Simulation summary

With ωB97M-V//ωB97X-D3(BJ), we obtain for the vapor-phase conversion of PtF₆ to Pt(CH₃N(CH₃)NH)F₅ by protonolysis with (CH₃)₂NNH₂ (byproduct HF) an Eckart-barrier tunneling enhancement factor at the highest saddle point of the singlet route at 100 °C of 1, an Eckart-barrier tunneling enhancement factor at the highest saddle point of the singlet route at 200 °C of 1, an Eckart-barrier tunneling enhancement factor at the highest saddle point of the singlet route at 300 °C of 1 and an Eckart-barrier tunneling enhancement factor at the highest saddle point of the singlet route at 400 °C of 1.